{"compound": "CoAlSi", "space_group": "#11", "system": "(011) slab, spin-paired calculation", "method": "DFT (r2SCAN)", "specific surface energy [J/m²]": 1.66}
{"compound": "As4S5", "space_group": "#11", "system": "(110) slab", "method": "r2SCAN+rVV10", "specific surface energy [J/m²]": 0.17}